Calculated properties

[transition-state theory on rev-vdW-DF2//r2SCAN+rVV10] Si(001)-(2×1) with all other surface sites capped by H, reaction SiH2CH3* + H* → SiH2* + CH4(g) (elimination from an adsorbed fragment; the group's CH3 leaves with the other site's H) at neighbouring atoms of two dimers in one row (Si-SiH2CH3 and Si-H), surface cell area 2.36 nm² (remark: not checked against measurements): log10 of the rate constant of crossing the barrier in s⁻¹ (400 °C) = -7.5, log10 of the rate constant of crossing the barrier in s⁻¹ (600 °C) = -2.9, log10 of the rate constant of crossing the barrier in s⁻¹ (800 °C) = 0.0, log10 of the rate constant of crossing the barrier in s⁻¹ (1000 °C) = 2.0
[transition-state theory on rev-vdW-DF2//r2SCAN+rVV10] amorphous SiO2 with 4.1 OH groups per square nanometer, reaction O-SiHMe2* + H2O → O-SiMe2(OH)* + H2 (co-reactant's ligand exchange; following O-H* + SiH2Me2 → O-SiHMe2* + H2; the grafted Si is bonded to one O of the surface), surface cell area 1.45 nm² (remark: r2SCAN+rVV10 missed its lab check on barriers; one patch of a glass that a learned potential made): log10 of the rate constant of crossing the barrier in s⁻¹ (from the adsorbed state, 300 °C) = 0.3, log10 of the rate constant of crossing the barrier in s⁻¹ (from the adsorbed state, 400 °C) = 1.8